Calculations on a surface O atom (bonded to H and Hf, and to Hf of the adsorbate; donating an H bond to O; 0.9 Å below the adsorbate-free surface's top heavy atom) beside the adsorbed product of the step O-H* + O-Hf(NEtMe)3* → (O)2Hf(NEtMe)2* + HNEtMe (earlier: Hf(NEtMe)4 binds at O-H and loses NEtMe as HNEtMe) on amorphous HfO<sub>2</sub> surface at a coverage of 6.7 OH per nm² (θ = 0.84 nm⁻²) with r2SCAN ΔSCF on r2SCAN+rVV10 geometries (remark: its lab check passed, but had no case like this; one small patch, and a learned potential made the glass; the product may have lower forms) yield a BE(O 1s) relative to E<sub>vac</sub> of the surface prior to adsorption (single-line experimental calibration) of 536.23 eV, an O 1s binding energy shift relative to the substrate peak of 1.88 eV, an O 1s core-level shift excluding final-state screening, relative to the same line of the substrate of 0.99 eV and a ΔBE_final(O 1s) vs. substrate peak of 0.89 eV.

With r2SCAN ΔSCF on r2SCAN+rVV10 geometries, we obtain for an O atom (bonded to Mo, and to Ti of the surface) of intact adsorbed MoOCl4 on bare (100) face of TiN (θ = 0.86 nm⁻²) (remark: its lab check passed, but had no case like this; partly dissociated, with a bond stretched by over 18%; may be in another magnetic state; may include a change of magnetic state) an O 1s core-level binding energy (CLBE, Fermi-level reference, aligned to one measured peak) of 529.00 eV.

Calculations on a surface O atom (bonded to H and Si, and to In of the adsorbate; donating an H bond to O; 0.1 Å below the adsorbate-free surface's top heavy atom) beside intact adsorbed InBr3 on α-cristobalite SiO2(101) with 4.9 single silanols per nm² (coverage 0.61 per nm²) with PBEsol ΔSCF on r2SCAN+rVV10 geometries (remark: its lab check passed, but had no case like this) yield a BE(O 1s) relative to E<sub>vac</sub> of the surface prior to adsorption (single-line experimental calibration) of 539.16 eV and an O 1s binding energy shift relative to the substrate peak of 1.22 eV.

With HSE06 ΔSCF on r2SCAN+rVV10 geometries, we obtain for an O atom (bonded to C; accepting 3 H bonds from O) of intact adsorbed hexafluoroacetylacetone (enol) on hydroxylated h-La<sub>2</sub>O<sub>3</sub>(0001) with 10.0 OH nm⁻² (θ = 0.83 nm⁻²) (remark: its lab check passed, but had no case like this; one of several forms of this termination; the surface is metastable, as it has a lower form; a bond of the surface opens; a little less sure, as it converged slowly) a BE(O 1s) relative to E<sub>vac</sub> of the surface prior to adsorption (single-line experimental calibration) of 534.59 eV.

With PBEsol ΔSCF on r2SCAN+rVV10 geometries, we obtain for an O atom (bonded to S, and to Ru of the surface) of intact adsorbed SOCl2 on Ru(0001), with a quarter layer of O in hcp hollows (2×2) (coverage 0.99 per nm²) (remark: at best metastable, as a reacted form is lower) an O 1s core-level binding energy (CLBE, Fermi-level reference, aligned to one measured peak) of 531.84 eV.

Calculations on an O atom (in C4H10AlO; bonded to C and Al; accepting an H bond from O) of the adsorbed product of the step O-AlEt2* + H2O2 → O-AlEt(OEt)* + H2O (earlier: AlEt3 monomer binds at O-H and loses Et as C2H6) on hydroxylated α-Al<sub>2</sub>O<sub>3</sub>(0001) surface with 15.3 bridging OH groups per nm² (θ = 0.73 nm⁻²) with HSE06 ΔSCF on r2SCAN+rVV10 geometries (remark: its lab check passed, but had no case like this; the product may have lower forms) yield a BE(O 1s) relative to E<sub>vac</sub> of the surface prior to adsorption (single-line experimental calibration) of 535.16 eV and an O 1s binding energy shift relative to the substrate peak of 1.01 eV.

Calculations on a surface O atom (bonded to Ti, and to Ti of the adsorbate; 0.1 Å above the adsorbate-free surface's top heavy atom) beside the adsorbed product of the step O-TiF3* + H2O → O-TiF2(OH)* + HF (earlier: TiF4 binds at O-H and loses F as HF) on hydroxylated (001) surface of anatase TiO<sub>2</sub> with 4.7 terminal OH groups per nm² (θ = 0.78 nm⁻²) with PBEsol ΔSCF on r2SCAN+rVV10 geometries (remark: its lab check passed, but had no case like this; the real surface's full reconstruction is left out; the product may have lower forms) yield a BE(O 1s) relative to E<sub>vac</sub> of the surface prior to adsorption (single-line experimental calibration) of 535.88 eV and an O 1s binding energy shift relative to the substrate peak of 0.19 eV.

Calculations on a surface O atom (bonded to H and Zn, and to In of the adsorbate; 0.6 Å above the adsorbate-free surface's top heavy atom) beside the adsorbed product of the step O-In(NMe2)2* + H2O → O-In(NMe2)(OH)* + HNMe2 (earlier: In(NMe2)3 monomer binds at O-H and loses NMe2 as HNMe2) on hydroxylated w-ZnO(0001) with a bridging OH coverage of 5.6 nm⁻² (θ = 0.92 nm⁻²) with r2SCAN ΔSCF on r2SCAN+rVV10 geometries (remark: its lab check passed, but had no case like this; the slab has an unscreened polarization field; the slab's own field lowers the top's lines by roughly 0.2 eV against the substrate's; the product may have lower forms) yield a BE(O 1s) relative to E<sub>vac</sub> of the surface prior to adsorption (single-line experimental calibration) of 534.91 eV, an O 1s binding energy shift relative to the substrate peak of 1.63 eV and an O 1s core-level shift excluding final-state screening, relative to the same line of the substrate of 0.42 eV.